{"compound": "La2AsN", "space_group": "P4/mmm", "method": "RPBE", "ΔH_mix relative to LaN (Fm-3m) and LaAs (Fm-3m) [meV/atom]": 368.7}